According to DFT (PBEsol), ordered MgHf0.5Zr0.5N2 (#10) (biaxially strained by +2.4% in the (010) plane) has a strain energy per atom of 16.50 meV per atom and an average in-plane stress (tensile positive) of 9.653 GPa.

According to Stillinger-Weber (force field), ordered Cd0.75Zn0.25Se0.25Te0.75 (#160) has a shear modulus (VRH average) of 23.21 GPa, a Hill-averaged Young's modulus of 60.14 GPa, an elastic modulus C11 of 82.38 GPa, an elastic modulus C12 of 33.68 GPa, an elastic modulus C13 of 30.81 GPa and an elastic modulus C33 of 85.82 GPa.

At the r2SCAN meta-GGA level, V5Fe2Ru (Cmmm) (remark: doubtful: the cells may be in different spin or electronic states, so their differences needn't come from the stated change) shows a cell volume per atom of 12.8 A^3/atom.

At the HISS level, RbCdIrBrCl5 (P1) (remark: doubtful) shows a hole conductivity effective mass (directional harmonic mean) of 2.587 m_0.

According to optPBE-vdW, ReMoS3Te (P3m1) has an elastic modulus C33 of 40.69 GPa, an elastic modulus C44 of 8.81 GPa and a polycrystalline Poisson's ratio ν (Hill average) of 0.248.

At the r2SCAN meta-GGA level, Ag2RbFrTeSe (#12) shows a ΔEf of -0.77 eV/atom.

At the GFN1-xTB (tight binding) level, In4GaP4Bi (Imm2) shows a B0 of 61 GPa.

According to DFT-LDA, SnScIO6 (#149) (remark: doubtful: it includes the strain energy of another functional's geometry) has a ΔEf of -1.66 eV/atom.

At the HISS level, YSbO4 (#88) (remark: without LO-TO splitting) shows a top zone-centre optical mode of 792 cm-1.

According to DFT (PBEsol), ordered BaGaTa0.5Nb0.5O5 (#2) (under biaxial strain of +2.4% in the (001) plane, other dimensions fixed) has a strain energy per atom of 14.11 meV per atom and an average in-plane stress (tensile positive) of 6.297 GPa.

According to GFN1-xTB (tight binding), Ga2Al3P5 (I-4m2) (at 3 GPa) has a cell volume per atom of 21.0 A^3/atom.

According to OFR2, Ni2LaCaSi4 (#38) (pressurized to 6 GPa) has a N(E) within ~0.2 eV of EF of 0.404 states/eV per atom.

According to HISS, HgCuAgGeSe4 (#82) (biaxially strained by -1% in the (100) plane) has a cell volume per atom of 24.4 A^3/atom.

According to WC, NiVTi2 (#123) has a N(E) within ~0.2 eV of EF of 1.141 states/eV per atom and a mean Fermi velocity ⟨vF⟩ of 2.959 10⁵ m/s.

At the rVV10 level, ordered In0.125Ga0.875Se0.75S0.25 (#156) (pressurized to 1.5 GPa) shows a calculated Eg^dir of 0.329 eV.

At the DFT-LDA level, In4SnSe7 (#164) (remark: doubtful: it includes the strain energy of another functional's geometry) shows a ΔEf of -0.46 eV/atom.

At the PBEsol+SOC level, IrBaGe2 (#166) shows a N(E) within ~0.2 eV of EF of 0.612 states/eV per atom.

According to r2SCAN+SOC, Cu2Ti3 (#139) has a N(E) within ~0.2 eV of EF of 1.035 states/eV per atom.

At the SevenNet-0 (machine-learned potential) level, AlNiLa (#189) shows a ΔEf of -0.53 eV/atom.

According to r2SCAN+rVV10, nickel arsenic sulfide (#31) has a ΔEf of -0.44 eV/atom.

According to DFT (PBEsol), ordered Lu2Se2.5S0.5 (#2) has a cell volume per atom of 25.3 A^3/atom.

At the DFT (PBEsol) level, AlAgRu4Mo2 (#166) (uniaxially strained by -3.6% along [0001]) shows a cell volume per atom of 14.0 A^3/atom.

According to rev-vdW-DF2, palladium ditelluride (#58) has a N(E) within ~0.2 eV of EF of 0.535 states/eV per atom.

At the HSE06 hybrid DFT level, Ag2MgSiTe4 (#82) shows a cell volume per atom of 31.4 A^3/atom.